r²SCAN on HSE06 geometries gives a defect pair of an aluminum substitutional and an aluminum substitutional in c-Si (-1 charge state, S = 1/2, near-D3d symmetry) a sum of Al atomic spin populations of 0.54 electrons and a sum of Si atomic spin populations of 0.46 electrons. HSE06 on r²SCAN+rVV10 geometries gives polar orthorhombic (Pca21) ZrO2 with Mg on 3.12% of the cation sites and compensating vacancies on 1.56% of the O sites ((001) film at +3% biaxial strain, one quasi-random Zr31MgO63 cell) (remark: not checked against measurements) a theoretical band gap (counting any defect levels) of 5.1 eV. optB86b-vdW predicts that a bilayer of WSSe (S-W-Se from the bottom) on WSe2 sliding from AbA BcB to AbA CaC stacking (registry given bottom first, anions in caps, strained to a shared lattice constant a) (remark: not checked against measurements; sensitive to the choice of valence shells) has an interlayer binding energy (in AbA BcB stacking) of 25.22 meV/Å², a sliding barrier (out of AbA BcB stacking) of 19.55 meV per unit cell, a sliding barrier per area (out of AbA BcB stacking) of 2.121 meV/Å², a barrier to in-plane interlayer translation out of AbA CaC stacking of 12.56 meV per unit cell and a peak interlayer shear stress (out of AbA BcB stacking) of 543 MPa. r²SCAN predicts that a Zn atom (neighbours O at 1.97, 1.97, 2.03 and 2.09 Å; H at 1.82 Å; nearest metal In at 2.90 Å; 1.82 Å from the defect) at interstitial H (charge 0; as H on metal; nearest metals Zn at 1.8 Å, Zn at 1.8 Å, Zn at 2.9 Å, Zn at 3.1 Å and In at 3.6 Å) in amorphous ternary oxide containing indium and zinc in a mole ratio of 1 to 1 (remark: a learned potential made the glass; the isotropic part lacks core polarization; this form is never the stable one in HSE06) has a Fermi contact term a_iso for ⁶⁷Zn of -46.0 MHz, a smallest-magnitude ⁶⁷Zn A-tensor principal component of -32.0 MHz, an intermediate-magnitude principal value of the ⁶⁷Zn hyperfine tensor of -49.9 MHz and a largest-magnitude principal component of the zinc-67 hyperfine interaction of -56.1 MHz. ωB97M-V//ωB97X-D3(BJ) gives gaseous RhMeCl⁺ (cation of: chloro(methyl)rhodium) a spin multiplicity of the ground state of 3. r²SCAN with HSE06 band edges predicts that an aluminum interstitial defect in c-BP (Δμ_i = 0 for all elements, relative to the elemental phases) (remark: a lower state may be missing; an unsure finite-size correction; not checked against measurements) has a midgap formation energy of 6.92 eV and a stable charge state q at midgap E_F of 2 e. r²SCAN gives MgCu2-type SrAl₂ (structure optimized with r2SCAN) an average carrier speed at the Fermi level of 7.75 ×10⁵ m/s. DD-r²SCAN gives Mg on Hf's site next to Si on Hf's site in HfO2 (space group Pca21) (in its lowest form at each charge) (remark: not checked against measurements) a relaxation volume (charge state -2, electron reservoir at the VBM) of -2.1 Å3, a relaxation volume in charge state -2 with the Fermi level at the conduction band minimum of -5.8 Å3, a formation energy shift per percent of tensile biaxial (001) strain, q = -2, at E_F = E_V of 128 meV/% and a rate of change of formation energy with axial tensile strain, stress applied along [100] only, charge -2, electron chemical potential at the valence band maximum of 47 meV/%. LAK on r²SCAN geometries predicts that an O atom (bonded to 2 In and 2 Zn; 2.56 Å from the defect) at an O vacancy (charge +2; the missing O was bonded to 1 In and 3 Zn; nearest metals Zn at 1.9 Å, In at 2.6 Å, Zn at 2.7 Å, Zn at 2.7 Å and Zn at 3.1 Å) in amorphous ternary oxide containing indium and zinc in a mole ratio of 1 to 3 (remark: such values missed their lab check; a learned potential made the glass; the sign means little, as η is near 1) has a NQCC C_Q for ¹⁷O of -2.38 MHz. r²SCAN with semicore states predicts that an O atom (bonded to 2 In, 1 Ga and 1 Zn at 1.91 to 2.24 Å) (the lower in coupling of 2 such) in amorphous indium gallium zinc oxide with an atomic ratio of In:Ga:Zn = 3:1:1 (non-defective cell, melt-quench realization 1) (remark: such values missed their lab check; a learned potential made the glass; the sign means little, as η is near 1) has a NQCC C_Q for ¹⁷O of -1.91 MHz. PBEsol predicts that Al (space group No. 225) (under uniaxial strain perpendicular to (100), in-plane lattice parameters fixed) has a σ_true at 18% tensile strain of 11.3 GPa and a σ_true at 21% tensile strain of 11.9 GPa. HSE06 gives oxygen incorporated on the carbon sublattice in 4H-SiC (4H polytype, charge +1, spin 1/2, on the hexagonal site of C, about Cs symmetry, nucleus: O with 3 Si at 1.83 to 1.85 Å, part of the defect, 2.6 Å from the atom with the most spin) a PAW-sphere p spin population of the atom of 0.038 electrons. HSE06 on r²SCAN+rVV10 geometries predicts that monoclinic (P21/c) Hf₀.₅Zr₀.₅O₂ with La on 3.12% and Ga on 3.12% of cation sites and compensating vacancies on 1.56% of O sites (fully relaxed Hf₁₅Zr₁₅LaGaO₆₃ supercell, one special quasi-random structure) (remark: not checked against measurements) has a highest occupied energy level vs. that of the polar Pca2_1 polymorph, aligned on the anions of 0.06 eV and an E_CBM − E_CBM(polar Pca21 phase), aligned at the anions of -0.04 eV. transition-state theory on PBE0-D3(BJ) gives the gas-phase reaction SbH2(NHtBu) → SbH + tBuNH2 (remark: not checked against measurements; the products need a change of spin) a log10 k_uni (s⁻¹) in the high-pressure limit at 200 °C of -5.4, a log10 k_uni (s⁻¹) in the high-pressure limit at 300 °C of -2.1 and a log10 k_uni (s⁻¹) in the high-pressure limit at 400 °C of 0.2. rev-vdW-DF2 predicts that an overlayer of CN on the Si-terminated hexagonal MoSi₂(10-11) surface (1.07 nm² surface supercell) (remark: not checked against measurements; the surface itself rearranges; at best metastable in rev-vdW-DF2; lies above a mixture of thinner and denser layers in rev-vdW-DF2; may be far too high, as forms that rebuild the surface were set aside) has a Ē_f per adsorbate (θ = 9.4 nm⁻², zero of energy: CH₄(g), NH₃(g), H₂(g)) of 2.57 eV and a Ē_f per adsorbate (θ = 11.2 nm⁻², zero of energy: CH₄(g), NH₃(g), H₂(g)) of 2.66 eV. transition-state theory on rev-vdW-DF2//r²SCAN+rVV10 (no better than guessing on published processes) gives the initial uptake of bis(ethylcyclopentadienyl)ruthenium after the inhibitor ethanol (100 Pa; a layer with a one-molecule gap in each cell wherever it stays) on Cu with native oxide, represented by Cu₂O(100) bearing 5.6 bridging OH/nm², compared to SiOCH-like methylated a-SiO₂ bearing 2.8 Si-CH₃/nm² and 1.4 OH/nm² (precursor pressure of 10 Pa) (remark: this method missed its lab check on sticking probabilities; first steps on ideal surfaces, not a film's selectivity; one patch of a glass that a learned potential made; the limits are for a further step that takes 1 s or no time; the slab may have a lower form; this approach missed its lab check on selectivity; uptake on SiOCH is rough; uptake on oxidised Cu is rough) a lower limit of log10 of the uptake rate on oxidized Cu over that on SiOCH at 150 °C of -0.6 and a log10(r_ox-Cu/r_SiOCH) upper bound (150 °C) of 2.3. r²SCAN-D4//ωB97X-D3(BJ) gives the gas-phase dissociative electron attachment e⁻ + HtBu-amd → (CH3)2CNHC(CH3)NC(CH3)3 + CH3⁻ (parent molecule: N,N'-di-tert-butylacetamidine) (remark: not checked against measurements) a reaction threshold energy from thermochemistry at 0 K of 3.21 eV. HSE06-D3//r²SCAN+rVV10 gives H₂Se on α-cristobalite SiO₂(101) with 4.9 single silanols per nm² (adsorbed without dissociation, 0.61/nm²) (remark: the same calculation in r2SCAN+rVV10 missed its lab check) an adsorption energy (negative if bound) of -0.46 eV. r²SCAN-D4//ωB97X-D3(BJ) gives the vapor-phase oxidative addition (OA) step Rh(CH₂CHCH₂)(CO) + CH₃CH₂I → Rh(CH₂CHCH₂)(C₂H₅)I(CO) (remark: the same calculation in ωB97M-V missed its lab check on activation energies; backside and radical paths weren't searched) a ΔH‡(298 K) relative to separated reactants on the singlet surface of -56.1 kJ/mol. binary-encounter-Bethe (BEB) theory on Hartree-Fock orbitals with an ωB97M-V threshold predicts that gaseous Te(SiH3) (name: (silyl)tellurium) (remark: not checked against measurements) has an electron-impact ionisation rate coefficient for Maxwellian electrons at kT = 2 eV of 6.3e-16 m³/s, an electron-impact ionisation rate coefficient for Maxwellian electrons at kT = 3 eV of 4.1e-15 m³/s, an electron-impact ionisation rate coefficient for Maxwellian electrons at kT = 5 eV of 2.1e-14 m³/s and an electron-impact ionisation rate coefficient for Maxwellian electrons at kT = 10 eV of 9e-14 m³/s. PBEsol ΔSCF on r²SCAN+rVV10 geometries predicts that an O atom (bonded to H and C, and to 2 Mo of the surface) of intact adsorbed iPrOH on adsorbate-free Mo(110) (adsorbate coverage of 0.89 per nm²) has an O 1s binding energy (referenced to the Fermi level, calibrated to one measured line) of 533.74 eV. rev-vdW-DF2 gives Mo(NH₂)Cl₂(ad) → Mo(NH₂)Cl(ad) + Cl(ad) on β-Mo₂N(001) (Mo/N-terminated) (remark: this method puts whole depositions too far uphill; the program warned about an electronic state) a reaction energy at infinite separation of the adsorbed species of -0.22 eV. PBE0-D3(BJ)//ωB97X-D3(BJ) predicts that gaseous HfCl3(O2CH) (name: trichloro(formato)hafnium) (remark: not checked against measurements) has an IE_v of 11.12 eV, an ionization energy (adiabatic) of 10.41 eV, an EA_vert of 0.69 eV, an adiabatic electron affinity E_ea of 0.97 eV and an anion vertical electron detachment energy (VEDE) of 2.49 eV. harmonic transition-state theory on r²SCAN+rVV10//rev-vdW-DF2 predicts that the dissociation of adsorbed C₂H₅ to adsorbed CH₃ and CH₂ on Sc/Si-terminated ScSi(010) (c < a < b setting) (remark: the same calculation in rev-vdW-DF2 missed its lab check on barriers; the program warned about an electronic state) has a log10 k_b (s⁻¹ per site, unit coverages) at 300 °C of -1.3. r²SCAN predicts that substitutional Mg on the Cu site at the maximum of the generalized stacking fault energy (GSFE) curve for 1/6[11-2] slip on the (111) plane in Cu (space group No. 225) (remark: not checked against measurements) has a segregation energy at the site closest to the fault plane (negative = bound) of -0.075 eV and a change in fault energy per 1% of sites, estimated for a dilute random solid solution of -3.7 mJ/m². HSE06 gives the Σ17 (223)[1-10] symmetric tilt grain boundary in diamond-cubic C (remark: from thin grains and few k-points, so it can be tenths of an eV off; a lower structure may exist) a theoretical Eg of 5.25 eV, a highest occupied level vs. bulk VBM of -0.27 eV and a lowest unoccupied level with respect to the bulk conduction band bottom of -0.38 eV. HSE06-D3//r²SCAN+rVV10 gives SiCl₂ on (2×1) Si₀.₅Ge₀.₅(100) with the dimer dangling bonds saturated by hydrogen, one H per dimer atom (adsorbed without dissociation, 0.82/nm²) (remark: not checked against measurements; one random arrangement of the alloy; at best metastable, as a reacted form is lower in r2SCAN+rVV10) an adsorption energy (negative if bound) of -0.84 eV. optB88-vdW on rev-vdW-DF2 geometries predicts that an ordered monolayer of the phosphonic acid C2H7O3P (R-PO(OH)2 → RPO3H* + H*, R = ethyl, H* on a surface anion) on clean α-Al₂O₃(0001) surface (surface density 2.56 molecules per nm², 1 in each cell) (remark: this kind of calculation missed its lab check; such changes were mostly too negative; protons moved, so the layer isn't quite the equation's product; includes a rearrangement of the surface) has a surface-dipole contribution to the work function change on coating (vacuum-level step, no band bending) of -0.46 eV. rev-vdW-DF2//r²SCAN+rVV10 predicts that the reaction ZrCl* + 3 F* → Zr vacancy + ZrF3Cl(g) at a top Zr atom (originally bonded to 6 F) on ZrF₄ in the amorphous phase (surface unit cell of 1.39 nm²) (remark: not checked against measurements; one site of one small amorphous model) has an E_des of the etch product of 2.34 eV. ωB97M-V without VV10//ωB97X-D3(BJ) predicts that gaseous AlH(AsH3) (name: (arsine)hydridoaluminium) has a μ of 2.23 D. binary-encounter-Bethe (BEB) theory on Hartree-Fock orbitals with an ωB97M-V threshold gives gaseous InEtCl (name: chloro(ethyl)indium) (remark: not checked against measurements) a total cross section for ionization by electron impact at 8 eV of 0.0357 Å², a total cross section for ionization by electron impact at 10 eV of 0.361 Å², a total cross section for ionization by electron impact at 12 eV of 0.927 Å², a total cross section for ionization by electron impact at 15 eV of 2.50 Å², a total cross section for ionization by electron impact at 20 eV of 5.45 Å² and a total cross section for ionization by electron impact at 30 eV of 9.27 Å². HSE06 on r²SCAN geometries gives an In atom (neighbours O at 2.02, 2.05, 2.17, 2.28 and 2.49 Å; nearest metal Ga at 3.18 Å; 1.97 Å from the defect) at an O vacancy (charge +1; the missing O was bonded to 3 In; nearest metals In at 2.0 Å, In at 2.1 Å, In at 2.5 Å, Ga at 3.4 Å and In at 3.4 Å) in amorphous In-Ga oxide (In:Ga = 1:1) (remark: not checked against measurements; a learned potential made the glass; this method's Ga and In couplings were 30 to 70% too small in two measured radicals; the isotropic part lacks core polarization; this form is never the stable one in HSE06) an a_iso(¹¹⁵In) of 530 MHz, a smallest-magnitude eigenvalue of the In-115 hyperfine matrix of 494 MHz, an intermediate-magnitude principal value of the ¹¹⁵In hyperfine tensor of 501 MHz and a ¹¹⁵In hyperfine interaction along the principal axis of strongest coupling of 594 MHz.